Simulation summary

LAK on r2SCAN geometries run on amorphous phase of In-Ga-Zn-O with 10:1:1 cation stoichiometry, Ga atom (bonded to 5 O at 1.89 to 2.15 Å), defect-free, quenched sample 2 (remark: such values missed their lab check; a learned potential made the glass) finished: ⁷¹Ga C_Q = 15.4 MHz
transition-state theory on r2SCAN+rVV10 run on amorphous SiO2 with 4.1×10¹⁴ OH/cm², reaction O-H* + TiBr4 → O-TiBr3* + HBr, 1.45 nm² cell, gas at 10 Pa (remark: this method missed its lab check on sticking probabilities; a higher saddle may lie on the way; a lower path may exist; one patch of a glass that a learned potential made; the adsorbed and transition states count from slightly different forms of the surface; the slab has a lower form) finished: common logarithm of the net per-site reaction rate in s⁻¹ at 150 °C, competition from other reactions ignored = 2.0, common logarithm of the net per-site reaction rate in s⁻¹ at 250 °C, competition from other reactions ignored = 1.4, common logarithm of the net per-site reaction rate in s⁻¹ at 350 °C, competition from other reactions ignored = 1.0, common logarithm of the net per-site reaction rate in s⁻¹ at 450 °C, competition from other reactions ignored = 0.7
r2SCAN-D4//ωB97X-D3(BJ) run on gas-phase conversion of Al(CH3)2Cl to Al(CH3)Cl2 via protonolysis by HCl with release of CH4 (remark: the same calculation in ωB97M-V missed its lab check on activation energies) finished: enthalpy of the singlet transition state relative to the separated reactants at 298 K = -13.9 kJ/mol
r2SCAN+rVV10 run on fluorinated wurtzite ZnO(10-10) with 11.9 F/nm², ligand transfer F* + GaCl3 → Cl* + GaFCl2, which hands Cl to a top Zn atom (originally bonded to 4 F and 1 O), 1.34 nm² cell (remark: not checked against measurements; the surface is metastable, as it has a lower form) finished: adsorption energy E_ads prior to reaction, with negative values for exothermic adsorption = -1.40 eV, ΔE_rxn (separated reactants → separated products, lowest-energy surface configuration found) = -0.23 eV
optB86b-vdW on r2SCAN geometries run on Mo (space group Im-3m), W diffusing by the vacancy mechanism, on Mo's site, paired with a vacancy of Mo (remark: not checked against measurements) finished: activation energy for migration in three dimensions = 1.42 eV, highest saddle-point energy for solute jumps, relative to the most stable solute–vacancy pair = 1.42 eV, binding energy of the solute–vacancy pair (positive values mean binding) = 0.00 eV
DFT-r2SCAN run on amorphous InGaZnO4, Zn atom (bonded to 4 O; 3.91 Å from the defect) at an O vacancy holding one H (charge -1; as H on metal; the missing O was bonded to 3 In and 1 Ga; nearest metals In at 1.6 Å, In at 1.8 Å, In at 2.2 Å, Zn at 3.5 Å and Ga at 3.6 Å) (remark: such values missed their lab check; a learned potential made the glass; metals trap two of the electrons, and in HSE06 such forms are almost never as stable as charge +1) finished: ⁶⁷Zn quadrupole coupling constant (C_Q) = 34.7 MHz, asymmetry ηQ of the quadrupole coupling tensor = 0.25
rev-vdW-DF2//r2SCAN+rVV10 run on amorphous Si3N4 with 4.3 NH2 and 4.3 NH per nm², reaction [C2H3O2]* + HfCp2Me2 → Me* + [C2H3O2]Hf(C5H5)2Me (HfCp2Me2 = bis(cyclopentadienyl)dimethylhafnium) at a full inhibitor layer of acetic acid (bound by AcOH + NH2* → C2H3O2* + NH3; 4.3 per nm²), 1.16 nm² cell (remark: not checked against measurements; its edge-sharing tetrahedra may be unusually reactive; one patch of a glass that a learned potential made; other bonds change too; the slab has a lower form) finished: reaction energy from the separated reactants to the adsorbed products = -1.26 eV, reaction energy to the fully separated products, referenced to the separated reactants = -0.82 eV
r2SCAN+rVV10 run on gaseous trimethylaluminium dimer (Al2Me6), C atom (bonded to 3 H and 2 Al; one of 2 alike), isolated molecule finished: shortest C–H bond = 1.09 Å, largest bond length d(C–H) = 1.10 Å, bond distance R(C–Al) = 2.13 Å